According to DFT (r2SCAN), rhombohedral Ca₂LaNi₂Pt₇ in R3̄m has a La 5d electron count per atom (filled states) of 2.2, a La 5d-band center vs. E_F (occupied states) of -3.36 eV, a La 4f electron count per atom (filled states) of 0.2, a La 4f-band center vs. E_F (occupied states) of -2.22 eV, a Ni 3d electron count per atom (filled states) of 8.8 and a Ni 3d-band center vs. E_F (occupied states) of -1.70 eV.